According to OFR2, Sc3TaCo4 [P4/mmm] (+2% biaxial strain in the (001) plane) has a density of electronic states g(E) within roughly 0.2 eV on either side of the Fermi level of 0.967 states/eV per atom.

According to HSE06, NbIrCoCu [F-43m] has a density of electronic states g(E) within roughly 0.2 eV on either side of the Fermi level of 0.101 states/eV per atom.

At the LDA level, tetragonal intermetallic BaAuZn₂Pb [#107] shows a density of electronic states g(E) within roughly 0.2 eV on either side of the Fermi level of 0.424 states/eV per atom.

At the PBEsol level, orthorhombic MgRu₂P (magnesium ruthenium phosphide) [#63] shows a density of electronic states g(E) within roughly 0.2 eV on either side of the Fermi level of 0.575 states/eV per atom.

According to LDA, Zr6PtSe2 [P-62m] has a density of electronic states g(E) within roughly 0.2 eV on either side of the Fermi level of 0.534 states/eV per atom.

According to r2SCAN, trigonal intermetallic Nb₂Co₄Pt₃ [#164] has a density of electronic states g(E) within roughly 0.2 eV on either side of the Fermi level of 0.526 states/eV per atom, a spin polarization near the Fermi level of -2.79 % and a largest atomic spin magnetic moment of 1.942 Bohr magnetons.

According to LDA+SOC, tetragonal intermetallic VPt [#129] has a density of electronic states g(E) within roughly 0.2 eV on either side of the Fermi level of 0.910 states/eV per atom.

According to LDA, CoPd2Zn [P4mm] has a density of electronic states g(E) within roughly 0.2 eV on either side of the Fermi level of 0.853 states/eV per atom, a ⟨vF⟩ of 3.005 10⁵ m/s, a spin polarization near the Fermi level of -57.34 %, a largest atomic spin magnetic moment of 1.497 Bohr magnetons, a magnetocrystalline anisotropy energy (positive for an easy axis) of 0.093 meV/atom and a magnetocrystalline anisotropy constant K (K > 0 for an easy axis) of 1.174 MJ/m³.

At the SCAN+rVV10 level, rhombohedral V₆GaN (vanadium gallium nitride) [#148] shows a density of electronic states g(E) within roughly 0.2 eV on either side of the Fermi level of 0.905 states/eV per atom.

According to r2SCAN, trigonal intermetallic CaMgCu₂Al₂ [#164] has a density of electronic states g(E) within roughly 0.2 eV on either side of the Fermi level of 0.359 states/eV per atom.

At the PBEsol level, monoclinic intermetallic Mg₄AuCu₂Al [#12] (under +0.75% shear between [100] and [010]) shows a density of electronic states g(E) within roughly 0.2 eV on either side of the Fermi level of 0.285 states/eV per atom, an E_strain of 0.108 meV/atom and a σ_shear of 0.274 GPa.

At the HSE06 level, rhombohedral intermetallic Pt₂Pb₅ [#166] shows a density of electronic states g(E) within roughly 0.2 eV on either side of the Fermi level of 0.482 states/eV per atom.

At the r2SCAN-L level, monoclinic BaAs₃ (barium arsenide) [#12] (+1% [001] uniaxial strain) shows a density of electronic states g(E) within roughly 0.2 eV on either side of the Fermi level of 0.063 states/eV per atom.

Measurements on unstrained MnS2 (Pa-3) find an ordered moment of 5 μB (for Mn, 4.2 K). At the rev-vdW-DF2 level, hexagonal MnS₂ (manganese sulfide) [#186] ((0001) biaxial strain, ε = -1.2%) shows a density of electronic states g(E) within roughly 0.2 eV on either side of the Fermi level of 0.498 states/eV per atom, a spin polarization near the Fermi level of -11.91 %, a largest atomic spin magnetic moment of 2.690 Bohr magnetons, a magnetocrystalline anisotropy energy (positive for an easy axis) of -0.021 meV/atom, a magnetocrystalline anisotropy constant K (K > 0 for an easy axis) of -0.198 MJ/m³ and an orbital magnetic moment of the most magnetic element of 0.000 Bohr magnetons.

According to r2SCAN, orthorhombic TbPtC₂ (terbium platinum carbide) [#38] has a density of electronic states g(E) within roughly 0.2 eV on either side of the Fermi level of 0.797 states/eV per atom, a ⟨vF⟩ of 1.533 10⁵ m/s, a spin polarization near the Fermi level of -71.84 % and a largest atomic spin magnetic moment of 5.855 Bohr magnetons.

At the SOGGA level, Zr2PdLi3Al2 [P3m1] shows a density of electronic states g(E) within roughly 0.2 eV on either side of the Fermi level of 0.586 states/eV per atom.

According to r2SCAN, tetragonal Cu₂InO₂Se₂Y [#99] has a density of electronic states g(E) within roughly 0.2 eV on either side of the Fermi level of 0.187 states/eV per atom.

According to r2SCAN, monoclinic Hg₃Se₂Sn₂Te₃ [#12] has a density of electronic states g(E) within roughly 0.2 eV on either side of the Fermi level of 0.324 states/eV per atom.

According to LDA, monoclinic TaWMoS₆ (tantalum tungsten molybdenum sulfide) [#8] ((001) biaxial strain, ε = +1%) has a density of electronic states g(E) within roughly 0.2 eV on either side of the Fermi level of 0.306 states/eV per atom.

At the LDA level, tetragonal Sc₅Bi₄Se (scandium bismuth selenide) [#87] shows a density of electronic states g(E) within roughly 0.2 eV on either side of the Fermi level of 0.352 states/eV per atom.

According to PBEsol, monoclinic HfTi₂NiSi₄ (hafnium titanium nickel silicide) [#6] has a density of electronic states g(E) within roughly 0.2 eV on either side of the Fermi level of 0.546 states/eV per atom.

At the LDA level, trigonal BaFeRhO₆ (barium iron rhodium oxide) [#149] (at 3 GPa) shows a density of electronic states g(E) within roughly 0.2 eV on either side of the Fermi level of 0.317 states/eV per atom, a spin polarization near the Fermi level of 21.98 % and a largest atomic spin magnetic moment of 1.562 Bohr magnetons.

At the PBEsol level, trigonal intermetallic CoMn [#156] ((101̄0) biaxial strain, ε = +2.4%) shows a density of electronic states g(E) within roughly 0.2 eV on either side of the Fermi level of 1.389 states/eV per atom, a ⟨vF⟩ of 2.463 10⁵ m/s, a spin polarization near the Fermi level of -5.87 %, a largest atomic spin magnetic moment of 1.364 Bohr magnetons and an avg. in-plane stress (+ = tension) of 9.607 GPa.

According to HISS+SOC, orthorhombic intermetallic ScZr₂Ag₃Al₃ [#38] has a density of electronic states g(E) within roughly 0.2 eV on either side of the Fermi level of 0.357 states/eV per atom.

According to PBEsol, orthorhombic Cu₂GeSTe₂ [#44] (under +1.5% shear between [100] and [010]) has a density of electronic states g(E) within roughly 0.2 eV on either side of the Fermi level of 0.262 states/eV per atom, an E_strain of 0.298 meV/atom and a σ_shear of 0.273 GPa.

According to optB88-vdW, rhombohedral intermetallic Mg₄Pd₃Zn [#166] has a density of electronic states g(E) within roughly 0.2 eV on either side of the Fermi level of 0.342 states/eV per atom.

At the LDA level, ZnRhSi2 [P4/nmm] shows a density of electronic states g(E) within roughly 0.2 eV on either side of the Fermi level of 0.294 states/eV per atom.

According to r2SCAN+D3(BJ), monoclinic ReSe₃TeV [#6] ((001) biaxial strain, ε = -3%) has a density of electronic states g(E) within roughly 0.2 eV on either side of the Fermi level of 0.306 states/eV per atom, an E_strain of 23.97 meV/atom and an avg. in-plane stress (+ = tension) of -6.223 GPa.

According to MS-PBEl, trigonal Hf₂S₂Se₄Ta [#156] (+1.6% [0001] uniaxial strain) has a density of electronic states g(E) within roughly 0.2 eV on either side of the Fermi level of 0.290 states/eV per atom.

According to vdW-DF-C09, η-Cu₂In has a density of electronic states g(E) within roughly 0.2 eV on either side of the Fermi level of 0.175 states/eV per atom.

At the r2SCAN+SOC level, triclinic Co₃Ge₃NiSiTi₂ [#1] (+2% [100] uniaxial strain) shows a density of electronic states g(E) within roughly 0.2 eV on either side of the Fermi level of 0.723 states/eV per atom.

At the PBEsol level, rhombohedral intermetallic Y₂IrPd₃ [#166] (at 12 GPa) shows a density of electronic states g(E) within roughly 0.2 eV on either side of the Fermi level of 0.720 states/eV per atom.